Computed values

Task: estimate the LAK on r2SCAN geometries result for InGaZnO4 (R3m) with W on 4% of the In sites (4.9×10²⁰ cm⁻³) (crystal with Ga and Zn in separate layers, periodic array of neutral dopants, at the undoped r2SCAN lattice, site symmetry 3m, no spin-orbit coupling) (remark: not checked against measurements; dopant states pin the Fermi level, so the carrier count is an estimate).
Answer: band centre of the lowest spin-majority W d band within the conduction band, measured from the valence band maximum 2.20 eV, bottom of the lowest W d level in the majority-spin channel of the conduction band, relative to the valence band maximum 2.18 eV, top of the lowest spin-majority W d-derived band in the CB, measured from the VBM 2.27 eV, occupancy of the lowest majority-spin W d level in the conduction band 100 % and W character of the lowest majority spin W d-derived conduction-band level 73 %